Computed values

When KAuCdS2 (space group P2/c) is calculated with r2SCAN, the calculated energy gap is 2.4 eV. We ran PET-OMat-S (machine-learned potential) on Ru5Al3 (space group Cmmm) (remark: not the ground state) and found that its Hill shear modulus is 92.84 GPa, its Hill Young's modulus EH is 243.7 GPa, its polycrystalline Poisson's ratio ν (Hill average) is 0.312, its longitudinal acoustic velocity (polycrystalline average) is 6.210 km/s, its isotropic aggregate VS is 3.245 km/s and its Debye characteristic temperature from elastic data is 450.6 K. When double perovskite LiLa2NbO6 (+1.2% biaxial strain in the (001) plane) is calculated with PBEsol, the volume per atom is 13 Å³ per atom. We ran r2SCAN on Ti2Co3Si (space group P63/mmc) and found that its volume per atom is 12 Å³ per atom. We ran PBEsol on LaCd2SiN (space group Cmcm) and found that its volume per atom is 19 Å³ per atom. When a sheet of SnTe is calculated with r2SCAN, the mh* (harmonic average over directions) is 0.059 m₀. When PdAu2In (space group P3m1) is calculated with PBEsol, the density of states within about 0.2 eV of the Fermi energy is 0.357 states/eV per atom and the avg. Fermi velocity vF is 7.522 10⁵ m/s. When Hg2CdSn2S5 (space group R3m) is calculated with SevenNet-0 (machine-learned potential) (remark: without LO-TO splitting), the highest optical phonon frequency at Γ is 236 cm^-1. We ran SOGGA11 on Ni3Zn3Ga2 (space group Pmmm) and found that its volume per atom is 14 Å³ per atom. When Kr (krypton) (space group Fm-3m) (at 8 GPa) is calculated with HSE06+D3, the volume per atom is 29 Å³ per atom. When AuCuSb (space group P213) is calculated with PET-MAD-S 1.6 (machine-learned potential), the enthalpy of formation is 0.0 eV atom⁻¹. We ran PET-OMat-S (machine-learned potential) on Ce2Pt4ZnPb3 (space group P-4m2) and found that its volume per atom is 23 Å³ per atom. We ran PBEsol on CoPtNi2Si4 (space group I4mm) (-2.4% biaxial strain in the (001) plane) and found that its density of states within about 0.2 eV of the Fermi energy is 0.338 states/eV per atom, its strain energy Es is 13.84 meV per atom and its mean biaxial stress (tension positive) is -8.118 GPa. When KSrAs (space group P4/nmm) is calculated with TASK, the lowest photon energy hν with α ≥ 10 μm⁻¹ is 3.575 eV, the reflectance (589 nm) is 13.45 %, the optical constant n at 589 nm is 2.158, the absorption index k at 589 nm is 0.000, the optical constant n at 193 nm is 1.277 and the absorption index k at 193 nm is 1.414. We ran TM on Ti2CoSi2 (space group P4/mbm) and found that its density of states within about 0.2 eV of the Fermi energy is 0.499 states/eV per atom. When PdV2AsTe (space group P21/m) is calculated with r2SCAN, the volume per atom is 18 Å³ per atom. When Zr4Ta4TeSe3 (space group I4mm) is calculated with HSEsol, the density of states within about 0.4 eV of the Fermi energy is 0.471 states/eV per atom. When MnCo2Mg3 (space group P4/mmm) is calculated with rVV10, the density of states within about 0.2 eV of the Fermi energy is 1.182 states/eV per atom, the spin polarization ratio near the Fermi energy is -61.94 % and the maximum local spin moment is 3.497 Bohr magnetons. When CdSnTe2 (space group P4/mmm) is calculated with LDA, the volume per atom is 28 Å³ per atom. When Co2NiCu4 (space group P1) is calculated with BEEF-vdW (remark: doubtful: it includes the strain energy of another functional's geometry), the enthalpy of formation is 0.1 eV atom⁻¹. We ran r2SCAN on Cr3As (space group Pm-3n) and found that its volume per atom is 12 Å³ per atom. We ran rVV10 on C2H3P5O2 (space group P212121) and found that its enthalpy of formation is -0.2 eV atom⁻¹. We ran MGGAC on Cd6S5Te (space group R3) (at 3 GPa) and found that its calculated Eg^dir is 2.093 eV. We ran HSE06 on ScMnCl5 (space group C2/c) (spins up-down-up-down) and found that its magnetization M is 0.0 μ_B/atom.